* gaseous GaH2(NH2), name: amidodihydridogallium: ωB97M-V//ωB97X-D3(BJ) N 2p AO contribution to the ionized MO (vertical ionization) 90 %, Ga 4p AO contribution to the ionized MO (vertical ionization) 8 %, √⟨r²⟩ of the orbital emptied upon vertical ionization 1.1 angstrom
* gaseous GaMe2(NSi2H6), name: (disilylamido)dimethylgallium: ωB97M-V//ωB97X-D3(BJ) N 2p AO contribution to the ionized MO (vertical ionization) 67 %, H 1s AO contribution to the ionized MO (vertical ionization) 26 %, √⟨r²⟩ of the orbital emptied upon vertical ionization 1.8 angstrom
* gaseous HfCl4(NMe3), name: tetrachloro(trimethylamine)hafnium: ωB97M-V//ωB97X-D3(BJ) N 2p AO contribution to the ionized MO (vertical ionization) 46 %, Cl 3p AO contribution to the ionized MO (vertical ionization) 27 %, H 1s AO contribution to the ionized MO (vertical ionization) 14 %, C 2p AO contribution to the ionized MO (vertical ionization) 7 %, √⟨r²⟩ of the orbital emptied upon vertical ionization 2.4 angstrom
* gaseous CrO2(NH2)2, name: diamidodioxochromium: ωB97M-V//ωB97X-D3(BJ) (remark: a structure keeps a stray imaginary mode; spin-contaminated) N 2p AO contribution to the ionized MO (vertical ionization) 95 %, O 2p AO contribution to the ionized MO (vertical ionization) 4 %, √⟨r²⟩ of the orbital emptied upon vertical ionization 1.8 angstrom
* gaseous TaCl4(NH2), name: amidotetrachlorotantalum: ωB97M-V//ωB97X-D3(BJ) N 2p AO contribution to the ionized MO (vertical ionization) 69 %, Cl 3p AO contribution to the ionized MO (vertical ionization) 26 %, Ta 5d AO contribution to the ionized MO (vertical ionization) 5 %, √⟨r²⟩ of the orbital emptied upon vertical ionization 1.8 angstrom
* gaseous TiCl3(NHMe), name: trichloro(methylamido)titanium: ωB97M-V//ωB97X-D3(BJ) N 2p AO contribution to the ionized MO (vertical ionization) 62 %, Cl 3p AO contribution to the ionized MO (vertical ionization) 15 %, Ti 3d AO contribution to the ionized MO (vertical ionization) 10 %, H 1s AO contribution to the ionized MO (vertical ionization) 8 %, √⟨r²⟩ of the orbital emptied upon vertical ionization 1.7 angstrom
* gaseous Ga(NEtMe)2, name: bis(ethylmethylamido)gallium: ωB97M-V//ωB97X-D3(BJ) N 2p AO contribution to the ionized MO (vertical ionization) 31 %, Ga 4s AO contribution to the ionized MO (vertical ionization) 27 %, Ga 4p AO contribution to the ionized MO (vertical ionization) 23 %, H 1s AO contribution to the ionized MO (vertical ionization) 7 %, C 2p AO contribution to the ionized MO (vertical ionization) 5 %, hole-orbital weight outside the occupied free-atom shells (vertical ionization) 5 %
* gaseous MgCl(NEt2), name: chloro(diethylamido)magnesium: ωB97M-V//ωB97X-D3(BJ) N 2p AO contribution to the ionized MO (vertical ionization) 76 %, H 1s AO contribution to the ionized MO (vertical ionization) 18 %, √⟨r²⟩ of the orbital emptied upon vertical ionization 1.5 angstrom
* gaseous InCl(NH2)2, name: diamidochloroindium: ωB97M-V//ωB97X-D3(BJ) N 2p AO contribution to the ionized MO (vertical ionization) 96 %, √⟨r²⟩ of the orbital emptied upon vertical ionization 2.1 angstrom
* gaseous MgCl(NH2), name: amidochloromagnesium: ωB97M-V//ωB97X-D3(BJ) N 2p AO contribution to the ionized MO (vertical ionization) 98 %, √⟨r²⟩ of the orbital emptied upon vertical ionization 1.1 angstrom
* gaseous SnMe3(NH2), name: amidotrimethyltin: ωB97M-V//ωB97X-D3(BJ) N 2p AO contribution to the ionized MO (vertical ionization) 72 %, C 2p AO contribution to the ionized MO (vertical ionization) 20 %, √⟨r²⟩ of the orbital emptied upon vertical ionization 1.8 angstrom
* gaseous SiMe3(NMe2), name: (dimethylamino)trimethylsilane (DMATMS): ωB97M-V//ωB97X-D3(BJ) N 2p AO contribution to the ionized MO (vertical ionization) 68 %, H 1s AO contribution to the ionized MO (vertical ionization) 17 %, C 2p AO contribution to the ionized MO (vertical ionization) 11 %, √⟨r²⟩ of the orbital emptied upon vertical ionization 1.7 angstrom
* gaseous LaBr2(NH2), name: amidodibromolanthanum: ωB97M-V//ωB97X-D3(BJ) N 2p AO contribution to the ionized MO (vertical ionization) 86 %, La 5d AO contribution to the ionized MO (vertical ionization) 9 %, √⟨r²⟩ of the orbital emptied upon vertical ionization 1.3 angstrom
* gaseous Si(NH2)4, name: tetraaminosilane: ωB97M-V//ωB97X-D3(BJ) N 2p AO contribution to the ionized MO (vertical ionization) 98 %, √⟨r²⟩ of the orbital emptied upon vertical ionization 2.0 angstrom